[HSE06 ΔSCF on r2SCAN+rVV10 geometries] hydroxylated wz-ZnO(0001) (5.6 μ-OH nm⁻²), surface Zn atom (bonded to 5 O, and to Cl of the adsorbate; 1.0 Å below the adsorbate-free surface's top heavy atom) beside intact adsorbed BCl3, surface coverage 0.92 nm⁻² (remark: its lab check passed, but had no case like this; the slab has an unscreened polarization field; the slab's own field lowers the top's lines by roughly 0.2 eV against the substrate's; its calibration, in a metal, may not carry over; at best metastable, as a reacted form is lower; a bond of the surface opens): EB(Zn 2p3/2) (adsorbate-free surface E_vac = 0, calibrated to one experimental line) = 1024.08 eV